DFT results

non-crystalline Si₃N₄ with areal densities of 4.3 fluorine atoms/nm² and 4.3 NH groups/nm², etch step (*N)2SiF2 + COF2(g) → (*N)SiF3 + *N(COF) (COF2 breaking the Si-N back bond; once the site has reacted with 1 HF), central Si with r(Si–F) = 1.58, 1.58 Å and r(Si–N) = 1.72, 1.74 Å before reaction, scissile bond 1.72 Å, A_cell = 1.16 nm² | transition-state theory on HSE06-D3(BJ)//r2SCAN+rVV10 (remark: r2SCAN+rVV10 missed its lab check on barriers; its edge-sharing tetrahedra may be unusually reactive; one patch of a glass that a learned potential made; one site of one small amorphous model; the surface is metastable, as it has a lower form) | log10 of the reaction rate per free site in s⁻¹ from the gas phase at 1 Torr and 25 °C: -12.9 | log10 of the reaction rate per free site in s⁻¹ from the gas phase at 1 Torr and 250 °C: -7.4 | log10 of the reaction rate per free site in s⁻¹ from the gas phase at 1 Torr and 600 °C: -4.3 | log10 of the elementary-step rate constant in s⁻¹ from the adsorbed state at T = 25 °C: -8.0 | log10 of the elementary-step rate constant in s⁻¹ from the adsorbed state at T = 250 °C: -0.1 | log10 of the elementary-step rate constant in s⁻¹ from the adsorbed state at T = 600 °C: 4.1
intermediate IM1 of aqueous-phase Si-N bond hydrolysis facilitated by NH₃ in the Si3N4 model cluster Si(OH)₃-NH₂, 3 further explicit waters, etchant at 1 mol/L, associative path; at this point: adduct | B3LYP-D4/C-PCM | r(Si–N_leaving): 2.035 Å
one Sr atom on free-standing graphene with a divacancy whose 4 rim atoms are replaced by N, at the transition state for passing through | r2SCAN+rVV10 | energy cost of deforming the sheet: 2.75 eV
ferroelectric orthorhombic hafnium(IV) oxide, N interstitial (Nᵢ), at the global minimum of its migration energy profile | HSE (remark: depends on the cell's size; a rival form or path lies close; not checked against measurements) | P_min (q = -3, E_F at VBM), lowest principal value of the elastic dipole tensor P_ij (P > 0 for expansion): 4.9 eV | intermediate principal double-force moment of the defect (elastic dipole, positive = expansive), charge -3, Fermi level at the top of the valence band: 15.9 eV | largest elastic dipole eigenvalue at charge -3, Fermi energy at the valence-band maximum (positive if the lattice expands): 26.5 eV
step HI* + O* → OH* + I* on the (111) facet of Rh | harmonic transition-state theory on rev-vdW-DF2 (remark: this method missed its lab check on barriers) | log10 of the reverse rate coefficient in s⁻¹ per surface site at 300 °C, for unit coverages of the reacting species: -0.7
2H-MoS2 in P63/mmc, interstitial Al, with the pure elements as reservoirs | HSE (remark: a lower state may be missing; not checked against measurements) | defect formation energy at mid-gap: 1.51 eV | energetically most favorable charge state, Fermi level halfway between VBM and CBM: 1 e | defect formation energy at the valence band maximum (q = +3): 0.21 eV | defect formation energy at the valence band maximum (q = +2): 0.35 eV | defect formation energy at the valence band maximum (q = +1): 0.79 eV
amorphous SiO2 with 4.1 OH per nm², reaction O-H* + O-HfI3* → (O)2HfI2* + HI (later ligand exchange; following O-H* + HfI4 → O-HfI3* + HI; the grafted Hf is bonded to one O and one OH of the surface), 1.45 nm² cell | r2SCAN+rVV10 (remark: one patch of a glass that a learned potential made) | zero-point correction to the activation barrier: -0.19 eV | difference in zero-point energy between the separated products and the reactant state (products minus reactant): -0.18 eV
decomposition of adsorbed cyclo[C(CCH)CCHCHCHCH] to adsorbed cyclo[CCCHCHCHCH] and adsorbed CHC on Ru(10-15) | harmonic transition-state theory on optB88-vdW//rev-vdW-DF2 (remark: the same calculation in rev-vdW-DF2 missed its lab check on barriers) | log10 of the forward rate constant in s⁻¹ at 200 °C: -0.5 | log10 of the forward rate constant in s⁻¹ at 300 °C: 1.9 | log10 of the forward rate constant in s⁻¹ at 400 °C: 3.6 | log10 of the reverse rate coefficient in s⁻¹ per surface site at 300 °C, for unit coverages of the reacting species: 0.5
B-containing (101) twin boundary of NiSi (structure type MnP, B in interstitial positions), 0.99 solutes per nm² of boundary | r²SCAN (remark: a lower structure may exist) | d_min(B-Ni): 2.02 Å | d_min(B-Si): 2.14 Å | Q_Bader of solute B: -0.51 e | solute-induced expansion normal to the boundary (relative to the clean boundary): 0.02 Å
elemental silicon (Si), defect pair of a Ge substitutional and a N substitutional (Ge_Si–N_Si), charge 0, spin 1/2, about C3v symmetry, nucleus: Si with 4 Si at 2.35 to 2.36 Å, 7.6 Å from the atom with the most spin, mean of 3 alike | HSE (remark: sensitive to the k-mesh; the isotropic part lacks core polarization) | eigenvalue of A(²⁹Si) closest to zero: -5.80 MHz | intermediate-magnitude principal value of the ²⁹Si hyperfine tensor: -6.16 MHz | ²⁹Si HF tensor principal value A_ii (largest in magnitude): -8.17 MHz
Ca₂Pd₂Ge in Fdd2, crystal structure from r2SCAN, cell edges c, a, b in order of increasing length | HSE06 + Boltzmann transport with a constant mean free path (remark: not checked against measurements) | orbital contribution to the transverse MR ratio (3-axis avg., B·λ = 100 T·nm): 5.5 % | orbital contribution to the transverse MR ratio (3-axis avg., B·λ = 1000 T·nm): 190 % | longitudinal Lorentz-force magnetoresistance Δρ/ρ_0 (three-axis mean, B × mean free path = 100 T nm): 2.0 % | longitudinal Lorentz-force magnetoresistance Δρ/ρ_0 (three-axis mean, B × mean free path = 1000 T nm): 22 %
amorphous InGaZnO4 of low density (5.53 g/cm³), O atom (bonded to 1 In, 1 Ga and 1 Zn; 3.59 Å from the defect) at an O vacancy (charge +2; the missing O was bonded to 1 In, 1 Ga and 1 Zn; nearest metals Ga at 1.8 Å, Zn at 1.8 Å, In at 2.2 Å, Zn at 2.8 Å and Zn at 3.3 Å) | r²SCAN (remark: such values missed their lab check; a learned potential made the glass) | NQCC C_Q for ¹⁷O: -5.17 MHz | EFG asymmetry parameter η: 0.82
amorphous organosilicate dielectric (SiCOH) averaging 0.33 methyl groups per silicon atom (simulated as Si₃₀C₁₀O₅₅H₃₀), reaction Si-CH3 + H2O → Si-OH + CH4 of one molecule with one Si-CH3 bond, averaged over 3 representative bonds | r2SCAN on r2SCAN+rVV10 geometries (remark: barely checked against measurements; the glass is a bond-switching model; probably about 0.2 eV too low, to judge by coupled cluster on molecules) | ΔE‡ (relative to the separated gas molecule and glass): 1.88 eV | activation energy relative to the molecule's lowest-energy state next to the bond: 2.16 eV
CHOH* → CH* + OH* over the Si-terminated (011) facet of RhSi (MnP-type structure, b < a < c) | RPBE//rev-vdW-DF2 | forward barrier E_a,fwd, referenced to the adsorbed reactant: 0.61 eV
reaction Ir(C2H4)* → Ir* + C2H4* on Ir(111) precovered with 3.9 CO per nm², periodic surface cell of 1.03 square nanometres | optB88-vdW//rev-vdW-DF2 (remark: the same calculation in rev-vdW-DF2 missed its lab check on clean surfaces' barriers; the clean surface was searched harder than the layer; DFT didn't follow the whole path) | difference in gas-referenced transition-state energy between the covered and clean surfaces (covered − clean): 0.43 eV
polar Pca2₁ phase of ZrO₂ with 6.25 cat.% Ti, (001) film under +3% biaxial strain, one quasirandom Zr₃₀Ti₂O₆₄ supercell, lowest of the unconstrained polarization-reversal paths found, 32 f.u. reversed | DFT-LDA (remark: not checked against measurements; the path passes a structure below both polar states; its saddle is one of uniform reversal) | energy barrier for polarization reversal: 2.1 meV per formula unit
the gas-phase dissociative electron attachment e⁻ + TiMeCl3 → TiMeCl2⁻ + Cl | B2GP-PLYP-D3(BJ)//ωB97X-D3(BJ) (remark: not checked against measurements) | thermodynamic threshold (T = 0 K): 2.86 eV
Ti(0001) with 3.4 Cl per nm² on its terrace, etch step *TiCl + *Cl → TiCl2(g) (the Ti is an adatom, and takes Cl from the terrace), 1.19 nm² cell | r2SCAN+rVV10 (remark: not checked against measurements; r2SCAN+rVV10's magnetism here may be an artefact) | surface reaction energy before product desorption: 0.00 eV | ΔE_r to the lowest-energy adsorbed product found: -0.15 eV
initially bare TiN(100), then modified (N replaced by 3 Cl: 1.4 per nm²), recoil ejection of Cl from the surface, kick along the outward normal to the Cl atom, which has 4 Cl-Ti bonds to the surface and lies 0.95 Å below the highest atom, 0.71 nm² cell at 0 K | r2SCAN+rVV10 on r2SCAN geometries (remark: not checked against measurements) | neutral Cl removal energy at frozen geometry: 4.76 eV
F-atom loss on electron ionization of gaseous MoF₂Cl (products: MoFCl⁺ + F + 2 e⁻) | PBE0-D3(BJ)//ωB97X-D3(BJ) (remark: not checked against measurements) | thermodynamic threshold (T = 0 K): 13.97 eV
gaseous Zn(OH)(acac)⁺, doublet, cation of: (acetylacetonato)(hydroxo)zinc | ωB97X-D3(BJ) | shortest centre–ligand Zn–O bond distance: 1.763 Å | center-to-ligand d_max(Zn–O): 2.010 Å | smallest O–Zn–O valence angle: 89 degrees | ∠(O–Zn–O)_max: 144 degrees
gas-phase ion-pair formation e⁻ + ZrCl3(NEtMe) → ZrCl2(NEtMe)⁺ (rearranged) + Cl⁻ + e⁻ | PBE0-D3(BJ)//ωB97X-D3(BJ) (remark: not checked against measurements) | thermodynamic threshold (T = 0 K): 8.01 eV
SiI2 adsorbed on Si-terminated ZrSi2(021) (axes c < a < b) | rev-vdW-DF2 | ΔE_ZPE upon adsorption: 0.03 eV | q_ads (Bader): -0.34 e | adsorption-induced work function change at a coverage of one adsorbate per 0.92 nm²: -0.04 eV | highest harmonic vibrational frequency of the adsorbate: 357 cm^-1
gas-phase reaction Te(NMe2)2 → TeH(NMe2) + MeN=CH2 | PBE0-D3(BJ) (remark: not checked against measurements) | enthalpy of reaction at 298 K: 79.9 kJ/mol | reaction entropy at a temperature of 298 K and a pressure of 1 bar: 177 J/(mol K)